First-principles data

## La2Co2GeSi (P4mm)
DFT-r2SCAN results
length of lattice vector a: 4.142 angstrom
c-axis lattice parameter: 7.140 angstrom
density ρ: 6.729 g/cm^3
mean NN distance: 2.574 angstrom

## Cd6TiO8 (Fm-3m)
r2SCAN+D3(BJ) results
V/N: 13.3 Å^3/atom